Calculated properties

crystal; system; theory; remark; binding energy (positive if bound) relative to 2 separate atoms of interstitial F 5.1 Å into the Al0.25Ga0.75N (Fermi level at mid-gap of Al0.25Ga0.75N) [eV]
an N vacancy with added 2 F near the interface of Al2O3 on Al0.25Ga0.75N(0001); 1.5 Å into the Al0.25Ga0.75N from interface 1, the Ga face, (0001), of Al0.25Ga0.75N against Al2O3; DFT-HSE06; "one site in one model; the defect moves or rebonds away from this site; includes a wider rearrangement of the stack; not checked against measurements"; 7.13